First-principles data

According to DFT (r2SCAN), interstitial H in non-crystalline Ga<sub>2</sub>O<sub>3</sub> (180-atom sample no. 8, Fermi level at the conduction band minimum, against ½H2) (remark: a learned potential made the glass; the activation energy is too high, to judge by measurements) has a formation energy of the most stable site plus percolation barrier for migration, charge +1 of 1.00 eV.